At the AM05 level, AuInSb (P4/nmm) shows a formation energy from the elements of -0.10 eV/atom.
According to WC, SrCaO4 (C2, #5) has an electron band mass of 1.18 m_0.
According to LDA, CaZn3S2Se2 (R3m, #160) has a directionally averaged hole effective mass (harmonic mean) of 0.574 m_0.
At the PET-MAD-S 1.6 (machine-learned potential) level, La2CN2O2 (P-3m1, #164) shows a Voigt–Reuss–Hill shear modulus of 20.05 GPa, a VRH Young's modulus of 56.37 GPa, an elastic modulus C11 of 139.1 GPa, an elastic modulus C12 of 71.76 GPa, an elastic modulus C13 of 76.66 GPa and an elastic modulus C33 of 171.2 GPa.
According to TPSS, Y3ScC2Se2 (P3m1, #156) (remark: doubtful: it includes the strain energy of another functional's geometry) has a formation energy from the elements of -1.33 eV/atom.
At the HLE17 level, Fr2MoOI5 (I4mm, #107) (remark: not the ground state; doubtful) shows an electron band mass of 2.07 m_0.
In experiments on Li2O (Fm-3m), the refractive index is 1.644 (cubic, at 589 nm, 298 K). According to HSE06+BSE, antifluorite lithia has a binding energy Eb of the lowest-energy direct exciton of 0.974 eV, a lowest bright exciton energy of 6.199 eV and a refractive index at 589 nm including excitonic effects of 1.824.
According to r2SCAN, LaAu2Sn2 (I4/mmm, #139) has an atomic volume of 24.6 Å³/atom.
At the HSE06 level, CaLiP (P63/mmc, #194) shows a lowest q = 0 optical phonon frequency ν_opt (minus sign if imaginary) of 115.9 1/cm.
According to HSE06, scandium orthoarsenate (ScAsO4) (Pbcn, #60) has a directionally averaged hole effective mass (harmonic mean) of 4.142 m_0.
In the lab, ZnO (P63mc) shows a density of 5.675 g/cm³ (zincite, at STP) and a = 3.25, c = 5.206 Å. According to PBEsol, zinc(II) oxide (ZnO) has a mass per unit volume of 5.731 g/cm^3, an average nearest-neighbor distance of 1.970 Å, a lattice parameter a of 3.231 Å, a lattice parameter c of 5.216 Å and a ⟨dNN⟩ (Zn site, 4-fold coordination) of 1.971 Å.
At the r2SCAN level, GaAl2P3 (P3m1, #156) (at 2 GPa) shows a lowest q = 0 optical phonon frequency ν_opt (minus sign if imaginary) of 85.91 1/cm, an average lattice thermal conductivity at 300 K of 56.63 W/mK, a 300 K lattice thermal conductivity (LTC) transverse to the c axis of 64.48 W/mK, a κL,c(300 K) of 40.93 W/mK and a κl,avg (300 K, no isotope scattering) of 58.10 W/mK.